Task: estimate the r²SCAN+rVV10 result for the band of the Al-N stretch of NH3 bonded to Al (mixed with the motion of the slab's own bonds; wag of NH2 bonded to Al; 4 modes per cell) on AlN(0001) with Al on-top site coverages θ(NH2) = 0.75 and θ(NH3) = 0.25 (1.0 nm² cell) (remark: the slab has an unscreened polarization field).
Answer: lowest harmonic normal-mode frequency within the band 578 cm⁻¹ and ν̃_harm of the band's highest-wavenumber component 585 cm⁻¹

Task: estimate the r²SCAN+rVV10 result for the band of the C-H stretch of CH bonded to two C (the lower in wavenumber of 2 such; 2 modes per cell) at the reacting site after the step O-H* + Hf(MeCp)2Me(OMe) → O-Hf(MeCp)2(OMe)* + CH4 on hydroxylated α-Al2O3(0001), with 15.3 bridging OH per nm² (1.4 nm² cell) (remark: such values missed their lab check in r2SCAN+rVV10; the product may have lower forms).
Answer: lowest harmonic normal-mode frequency within the band 3161 cm⁻¹, ν̃_harm of the band's highest-wavenumber component 3180 cm⁻¹, harmonic wavenumber ν̃ probed by a surface-normal electric field 3176 cm⁻¹ and harmonic frequency for in-plane polarization 3170 cm⁻¹